HSE06+D3 gives CO2 in P42/mnm (at 6 GPa) (remark: doubtful: two programs disagree under rVV10) a theoretical lowest direct band-gap energy E_dir of 9.263 eV.
HSE06 gives Cu2ZnCl4 in P-42m a theoretical lowest direct band-gap energy E_dir of 3.093 eV.